Calculated properties

We ran MACE-MPA-0 (machine-learned potential) on ordered Ag2HgSiTe2.5Se1.5 (P1) and found that its atomic volume is 30 Å^3/atom.
We ran r²SCAN on CdMg3TeSSe2 (Amm2) and found that its density is 3.784 g/cc, its mean nearest-neighbour distance is 2.573 Å, its lattice parameter along the a axis is 4.274 Å, its unit-cell parameter b is 8.587 Å, its lattice constant c is 12.03 Å and its mean bond length between the Mg site and its 4 nearest neighbours is 2.600 Å.
When BaSrAgAuO4 (P-1) is calculated with OFR2, the calculated bandgap is 0.8 eV.
We ran r²SCAN on LiTiPtIn (F-43m) (remark: doubtful: two programs disagree under PBEsol) and found that its average electron effective mass is 3.12 m_0.
When Ag5Si (P-62m) is calculated with SevenNet-l3i5 (machine-learned potential), the wavenumber of the lowest-lying optical phonon at the Brillouin zone centre (negative if imaginary) is 61.59 cm-1.
When ordered Al0.25In0.25Ga0.5As0.75Sb0.25 (Amm2) ((001)-plane biaxial strain: +1.5%) is calculated with r2SCAN+SOC, the atomic volume is 26 Å^3/atom.
We ran HSE on Cu2HgSnSe2Te2 (Fmm2) (+1% uniaxial strain along [010]) (remark: doubtful) and found that its calculated Eg^dir is 0.248 eV.
When InGa3NP2As (Pmm2) (+3% biaxial strain in the (001) plane) is calculated with GW (G0W0 from r2SCAN), the calculated Eg^dir is 0.730 eV.
We ran r2SCAN+SOC on RbAgAlF6 (C2) and found that its density of electronic states g(E) within roughly 0.2 eV on either side of the Fermi level is 0.616 states/eV per atom.
When ordered Sc0.5In0.5N (R-3m) (15 GPa) is calculated with WC, the calculated bandgap is 1.9 eV.
We ran HSE on WMnNiAl (F-43m) (+1.5% shear strain between [001] and [110]) and found that its calculated bandgap is 0.0 eV.
When Na2LaBiSe4 (P2/m) is calculated with r²SCAN, the formation enthalpy is -1.4 eV/atom.
When Cs2TeCl4I2 (I4/mmm) (3 GPa) is calculated with TM, the atomic volume is 31 Å^3/atom.
When Pd3TeSe5 (P3m1) is calculated with r2SCAN+D3(BJ), the density is 7.607 g/cc, the mean nearest-neighbour distance is 2.550 Å, the lattice parameter along the a axis is 3.807 Å, the lattice constant c is 14.64 Å and the mean bond length between the Pd site and its 6 nearest neighbours is 2.555 Å.
We ran rev-vdW-DF2 on Y2ZrP3 (I4/mmm) (remark: without LO-TO splitting) and found that its highest-frequency Γ mode without LO–TO splitting is 333 cm-1.
We ran PET-MAD-S 1.6 (machine-learned potential) on IrCu2Al3 (P-3m1) (remark: without LO-TO splitting) and found that its highest-frequency Γ mode without LO–TO splitting is 339 cm-1.
When CaPdAgZn (R3m) is calculated with r2SCAN+SOC, the atomic volume is 21 Å^3/atom.
When WInO4 (Cmmm) (+2% biaxial strain in the (001) plane) is calculated with PET-MAD-S 1.6 (machine-learned potential) (remark: without LO-TO splitting), the highest-frequency Γ mode without LO–TO splitting is 828 cm-1.
We ran HSEsol on La2PtAl3 (R-3m) (0.5 GPa) and found that its wavenumber of the lowest-lying optical phonon at the Brillouin zone centre (negative if imaginary) is 85.67 cm-1.
We ran HSE on LiNb3O8 (C2/c) and found that its formation enthalpy is -2.7 eV/atom.
We ran r2SCAN+D3(BJ) on Cu2Te (C2/m) and found that its density of electronic states g(E) within roughly 0.2 eV on either side of the Fermi level is 0.225 states/eV per atom.
When MgRhNiIn (F-43m) is calculated with MS-B86bl, the formation enthalpy is -0.4 eV/atom.
When AgGaSTe (Cc) is calculated with GGA-PBEsol, the lattice parameter along the a axis is 8.427 Å, the unit-cell parameter b is 8.441 Å, the lattice constant c is 6.903 Å, the density is 5.594 g/cc, the mean nearest-neighbour distance is 2.432 Å and the β (conventional cell) is 125.4 deg.
We ran r²SCAN on CsRbHgF6 (P3m1) and found that its lattice parameter along the a axis is 6.185 Å, its lattice constant c is 4.972 Å, its density is 5.373 g/cc and its mean nearest-neighbour distance is 2.295 Å.
We ran GGA-PBEsol on HfAu4Ga (Cmmm) and found that its lattice parameter along the a axis is 4.898 Å, its unit-cell parameter b is 8.654 Å, its lattice constant c is 4.892 Å, its density is 16.59 g/cc and its mean nearest-neighbour distance is 2.830 Å.
We ran r2SCAN+D3(BJ)+SOC on TiPtGe (P63/mmc) (remark: doubtful) and found that its density of electronic states g(E) within roughly 0.2 eV on either side of the Fermi level is 0.643 states/eV per atom.
We ran DD-PBE0 on LuSeF (P4/nmm) and found that its calculated bandgap is 2.1 eV.
We ran r²SCAN on wurtzite-derived ZnSiN2 ((001)-plane biaxial strain: -1%) and found that its maximum first-shell bond length around zinc is 2.041 Å and its out-of-plane strain ε⊥ for the (001) orientation is 0.465 %.
We ran r²SCAN on KMg4PAs2 (P4/mmm) (remark: without LO-TO splitting) and found that its highest-frequency Γ mode without LO–TO splitting is 328 cm-1.
When CsLiCdTe2 (I-4m2) is calculated with TM, the formation enthalpy is -0.9 eV/atom.
We ran r2SCAN+D3(BJ) on KLaTi2O6 (C2/m) (remark: doubtful: it includes the strain energy of another functional's geometry) and found that its formation enthalpy is -3.3 eV/atom.
We ran r²SCAN on ordered Ga0.6Al0.4As0.8Sb0.2 (Cm) and found that its atomic volume is 24 Å^3/atom.